Computed values

- MnCrVO6 in P42nm, #102: r2SCAN+U (remark: the magnetic order is undecided) total magnetic moment per atom 0.00 Bohr magnetons per atom
- TlCl3 (thallium(III) chloride) in C2/m, #12: r²SCAN total magnetic moment per atom 0.00 Bohr magnetons per atom
- MnHfF6 in Fm-3m, #225: r²SCAN total magnetic moment per atom 0.00 Bohr magnetons per atom
- CePtAl4Ge2 in R-3m, #166: r²SCAN total magnetic moment per atom 0.00 Bohr magnetons per atom
- gamma-sodium aluminate: GGA-PBEsol total magnetic moment per atom 0.00 Bohr magnetons per atom
- InAlSb2 in I-42d, #122: HSEsol total magnetic moment per atom 0.00 Bohr magnetons per atom
- PbThF6 in I41/a: r2SCAN+rVV10 total magnetic moment per atom 0.00 Bohr magnetons per atom
- Cs2AgAuF6 in I4/mmm: r2SCAN+rVV10 total magnetic moment per atom 0.00 Bohr magnetons per atom
- LiAuGa in Fmmm, #69: r²SCAN total magnetic moment per atom 0.00 Bohr magnetons per atom
- MnCrO4 (manganese chromate) in P1, #1: r2SCAN+U (remark: the magnetic order is undecided) total magnetic moment per atom 0.83 Bohr magnetons per atom [expt.: Mn0.5Cr0.5O2 (alloy, orthorhombically distorted rutile, CaCl2 type, Pnnm): saturation moment per atom = 0.107 μB]
- Li3NbS4 in Pmn21, #31: r²SCAN total magnetic moment per atom 0.00 Bohr magnetons per atom
- Ta3Nb2IrB2 in Amm2, #38: r²SCAN total magnetic moment per atom 0.00 Bohr magnetons per atom
- Cs2MgBr4 in I4/mmm: HSEsol total magnetic moment per atom 0.00 Bohr magnetons per atom
- Sr2NiH6 in I4/mmm, #139: r²SCAN total magnetic moment per atom 0.00 Bohr magnetons per atom
- NaRuIrO6 in P312, #149: r2SCAN+rVV10 total magnetic moment per atom 0.00 Bohr magnetons per atom
- Ti2Rh in I4/mmm, #139: r²SCAN total magnetic moment per atom 0.00 Bohr magnetons per atom
- Co3Al2Si2 in Cmmm, #65: r²SCAN total magnetic moment per atom 0.07 Bohr magnetons per atom
- NaSnS2 in R-3m, #166: r²SCAN total magnetic moment per atom 0.00 Bohr magnetons per atom
- ThPO3F3 in Cc, #9: r²SCAN total magnetic moment per atom 0.00 Bohr magnetons per atom
- BaBe2GaP3 in P42/mmc, #131: r²SCAN total magnetic moment per atom 0.00 Bohr magnetons per atom
- KAgCO3 (potassium silver carbonate) in Ibca, #73: r2SCANh total magnetic moment per atom 0.00 Bohr magnetons per atom
- Mg(OH)2 (magnesium hydroxide) in Fdd2, #43: r2SCAN+rVV10 total magnetic moment per atom 0.00 Bohr magnetons per atom
- VS2I2 in P-1: r2SCAN+rVV10 total magnetic moment per atom 0.00 Bohr magnetons per atom
- YMnAl in Imma: r²SCAN total magnetic moment per atom 0.00 Bohr magnetons per atom